Crystal	Space group	Functional	Result
brannerite-type V2MgO6	C2/m, No. 12	r²SCAN	hole band mass in a direction inclined at 10° to [100] 1.3 mₑ; hole effective mass m_h* at 10° from the (001) normal 2.8 mₑ; hole mass along the b-axis 3.1 mₑ
monoclinic TiAg2Te3O12	C2/m, No. 12	r²SCAN	hole effective mass at 2 degrees from the crystallographic c direction 0.85 mₑ; effective mass of holes at 2° to the bc-plane normal 5.2 mₑ; hole mass along the b-axis 8.8 mₑ
GeSi2As3	C2/m	r²SCAN+rVV10	m*_h,a 0.26 mₑ; hole mass along the b-axis 0.75 mₑ; out-of-plane hole effective mass (⊥ ab) 14 mₑ
triclinic Sr6MnInB6O18	P-1, No. 2	r²SCAN+U	hole effective mass at 4 degrees from the crystallographic c direction 7.3 mₑ; effective mass of holes at 9° to the bc-plane normal 29 mₑ
Sr2Mn(CO3)F5	P21/c	r²SCAN+U	hole effective mass at 17 degrees from the crystallographic c direction 4.7 mₑ; hole mass along the b-axis 5.0 mₑ; effective mass of holes at 17° to the bc-plane normal 18 mₑ
triclinic C10H10N6	P-1, No. 2	r²SCAN+rVV10	hole band mass in a direction inclined at 3° to [100] 1.8 mₑ; m_h* at 2° from [01−1] 8.8 mₑ
orthorhombic Ra-Zn-Bi compound Ra2ZnBi2	Ibam, No. 72	r²SCAN+rVV10	m*_h,a 0.50 mₑ; effective hole mass along the crystallographic c axis 0.55 mₑ; hole mass along the b-axis 0.89 mₑ
triclinic Zn2P2S6	P-1, No. 2	r²SCAN+rVV10	m_h* at 20° from [11−1] 0.73 mₑ; m_h* at 21° from [111] 1.0 mₑ; hole band mass in a direction inclined at 23° to [100] 2.3 mₑ